Formula	Space group	Case	Method	Remark	Result	measured
InSn	Cmme	at 1 GPa	rev-vdW-DF2	-	density of states within about 0.2 eV of the Fermi energy 0.480 states/eV per atom; mean Fermi velocity ⟨v_F⟩ 10.40 10⁵ m/s	-
La2AlRuO6	R-3	-	DFT-PBE	doubtful: the average over energy may be far from the value at the Fermi level itself, and can even change the other way	density of states within about 0.2 eV of the Fermi energy 0.472 states/eV per atom	-
trigonal SnMoS4	P3m1	pressurized to 2 GPa	AM05	-	density of states within about 0.2 eV of the Fermi energy 0.211 states/eV per atom	-
CoRuAl2	P4/mmm	-	DFT-PBE	-	density of states within about 0.2 eV of the Fermi energy 0.578 states/eV per atom; mean Fermi velocity ⟨v_F⟩ 3.803 10⁵ m/s	-
orthorhombic Ta2NbSi6	C222	-	DFT-PBE	-	density of states within about 0.2 eV of the Fermi energy 0.368 states/eV per atom	-
Hf3ZrN4	I4/mmm	+2.4% biaxial strain in the (110) plane	DFT-PBEsol	-	density of states within about 0.2 eV of the Fermi energy 0.322 states/eV per atom	-
cubic Cr2CoTl	Fm-3m	-	DFT-PBE	doubtful	density of states within about 0.2 eV of the Fermi energy 1.298 states/eV per atom	-
body-centered cubic vanadium metal	-	-	DFT (LDA)	-	density of states within about 0.2 eV of the Fermi energy 1.655 states/eV per atom; mean Fermi velocity ⟨v_F⟩ 4.252 10⁵ m/s; G_H 25.64 GPa; Young's modulus (Voigt–Reuss–Hill average) 73.91 GPa; C11 313.5 GPa; C12 158.5 GPa	shear modulus 46.7 GPa (A2), Young's modulus 127.6 GPa (isotropic), C11 230.9 GPa (bcc, 298 K), C12 119 GPa (bcc)
cubic AuCu2Sn	F-43m	-	DFT-PBE	-	density of states within about 0.2 eV of the Fermi energy 0.251 states/eV per atom; mean Fermi velocity ⟨v_F⟩ 10.18 10⁵ m/s	-
monoclinic AlW3Mo4	P2	-	r2SCAN+rVV10	-	density of states within about 0.2 eV of the Fermi energy 0.510 states/eV per atom	-
rhombohedral Al2PAs	R-3m	+2% biaxial (0001) strain at constant perpendicular cell length	revPBE	-	density of states within about 0.2 eV of the Fermi energy 0.378 states/eV per atom; mean Fermi velocity ⟨v_F⟩ 6.631 10⁵ m/s; strain energy E_s 9.230 meV atom⁻¹; mean in-plane stress σ_∥ (positive = tensile) 3.704 GPa	-
rhombohedral Hf2Zr2C3N	R-3m	biaxial ε_∥ = +1%, (0001) plane	MS2	-	density of states within about 0.2 eV of the Fermi energy 0.142 states/eV per atom	-